First-principles data

Calculations on a free-standing (110)-oriented film of polar orthorhombic HfO2 (Pmn21, 5 cation layers thick) (orientation given for a 3.4 × 5.1 × 3.8 Å bulk cell, each surface carrying 1 adsorbed HF per 47 Å²) with r2SCAN+rVV10 (remark: not checked against measurements) yield a cation interlayer relaxation Δd_1,2 vs. bulk (counted from the surface inward, top and bottom averaged) of -0.7 % and a cation interlayer relaxation Δd_2,3 vs. bulk (counted from the surface inward, top and bottom averaged) of 0.3 %.